First-principles data

Task: estimate the r2SCAN+rVV10 result for the reaction Zr-O + H2O → Zr-OH + H-O of one molecule with one Zr-O bond in amorphous phase of ZrO2 (at the product geometry, for one 2.05 Å bond chosen as representative, which had 7 O around the attacked Zr and 3 Zr around the leaving O, at 98° and 140° to the bond) (remark: a learned potential made the glass; other bonds change too; the attacked bond doesn't fully break).
Answer: distance from the attacked Zr to the leaving O 2.19 Å, distance from the attacked Zr to the molecule's O 2.25 Å, distance from the molecule's O to the transferred H 3.43 Å and distance from the leaving O to the transferred H 1.02 Å